According to r2SCAN+rVV10, a surface Ti atom (bonded to 8 Si, and to Cl and Si of the adsorbate; 0.1 Å above the adsorbate-free surface's top heavy atom; one of 2 alike) beside reacted Si2Cl6 (split into Cl2Si2 (on Si and Ti), 3 × Cl (on Ti) and Cl (on Si and Ti)) on bare C54-TiSi2(001) (coverage 0.64 per nm²) (remark: the thin slab distorts; the surface is metastable, as it has a lower form; other products may be lower) has a shortest Ti–Si bond length of 2.57 angstrom, a longest Ti-Si bond distance of 3.07 angstrom, a Ti(surface)-Cl(adsorbate) bond distance of 2.32 angstrom and a Ti(surface)-Si(adsorbate) bond distance of 2.89 angstrom. At the r2SCAN on r2SCAN+rVV10 geometries level, one Ar atom in amorphous Si28B24N54C8H10 cell representing SiBCN with 8 at.% H (site: bottleneck of one cell, ring atoms: 8 Si, 3 B, 11 N, center to nearest atom of undisturbed glass: 1.98 Å, closest contact: Ar–H 2.27 Å) (remark: not checked against measurements; the glass is a bond-switching model; counted from a lower form of the glass) shows a diffusion activation energy E_D (maximum along the most favourable pathway through the glass, measured from the most stable site) of 1.78 eV. According to PBE0-D3(BJ)//ωB97X-D3(BJ), gaseous MoClI (name: chloroiodomolybdenum) (remark: not checked against measurements) has a VIE of 8.44 eV, an adiabatic ionization energy of 8.36 eV and an electron affinity (adiabatic) of 2.62 eV. According to rev-vdW-DF2, Ir(EtCp)(cod) adsorbed on Ir(111) precovered with 3.7 NH per nm² (1.61 nm² cell, cod: 1,5-cyclooctadiene) (remark: the search may have missed a lower arrangement of the layer) has a q_Bader(ads) of 0.00 e, a work function shift upon adsorption of -0.16 eV and an upper end of the adsorbate's harmonic vibrational spectrum of 3142 cm⁻¹. According to HISS, interstitial H (H_i) in GaN (total magnetic moment 1 μB for q = 0 and 0 μB for q = -1) (remark: one charge is never the lowest (negative U); such barriers missed their lab check, and real ones can be far lower) has a classical electron capture barrier at charge 0 from the configuration coordinate diagram of 0.04 eV, a Marcus activation energy for electron capture by the defect in charge state 0 of 0.06 eV, a classical hole-capture energy barrier from the crossing of the configuration-coordinate curves, initial charge -1 of 0.86 eV and a Marcus activation energy for hole capture by the defect in charge state -1 of 0.36 eV. At the ωB97M-V/SMD//B3LYP-D4 level, the aqueous oxidation of the Si-Si bond of SiH2(OH)-SiH2PH2 (a cluster model of phosphorus-doped silicon) by H2O2 (1 M etchant, +3 explicit H2O, multi-step oxidation) (remark: this method missed its lab check; the change with temperature is unreliable) shows an effective activation Gibbs energy at 80 °C (maximum rise above the lowest preceding minimum, reactants included) of 102.4 kJ/mol and a log₁₀(k_TST/s⁻¹) per bond (80 °C, [etchant] = 1 M) of -2.3. At the optB88-vdW//rev-vdW-DF2 level, the reaction Cu(P(CH3)3)(Cp)* → Cu(P(CH3)3)* + (Cp)* on Al-terminated θ-CuAl2(001) (remark: the same calculation in rev-vdW-DF2 missed its lab check; the saddle has no imaginary mode on a rigid slab) shows an activation energy from the adsorbed reactant of 0.03 eV and an E_TS relative to the gas-phase reactant of -1.91 eV. According to HSE06-D3(BJ)//r2SCAN+rVV10, the reaction Cu(hfac)* + Hhfac(g) → Cu(hfac)2* + H* (on O) at a top Cu atom (originally bonded to 3 O) on clean CuO(111) surface (cell area 1.39 nm²) (remark: not checked against measurements; a state may be metastable; crowded by its periodic images; r2SCAN+rVV10 distorts this crystal's cell) has a ligand-uptake reaction energy of -0.75 eV.